DFT results

CrHf2Si2 (P4/mbm) | r2SCAN meta-GGA | distance between nearest silicon atoms: 2.41 Å | first-neighbor distance r(Cr–Si): 2.54 Å | first-neighbor distance r(Hf–Si): 2.65 Å
ZnP3 (Pmmn) | r2SCAN meta-GGA | distance between nearest phosphorus atoms: 2.20 Å | first-neighbor distance r(Zn–P): 2.38 Å